DFT results

r²SCAN predicts that Mn2OsSi in Pmmm (remark: doubtful) has a V/N of 12 Å^3/atom.
HSE06 predicts that Mn2Bi in P4/nmm (remark: not the ground state) has a V/N of 22 Å^3/atom.
PBEsol gives Ga3Al3P2Bi4 in P3m1 a V/N of 28 Å^3/atom.
PBEsol predicts that VFeO3 in R3 has a V/N of 9 Å^3/atom.